Simulation summary

crystal & space group & case & method & remark & migration barrier for diffusion in three dimensions (without zero-point energy) [eV] & migration barrier for diffusion in three dimensions (with zero-point energy from r2SCAN) [eV] \\
\hline
IrSi & Pnma & Br migration by the interstitial mechanism, at rest Br takes a site of Si and pushes that atom out & RPBE on rescaled r2SCAN geometries & not checked against measurements; the lowest interstitial has a host atom off its site, which may take a high barrier to reach; the small cell strains the interstitial, raising its energy; the small cell strains the saddle, raising its energy & 1.53 & 1.53 \\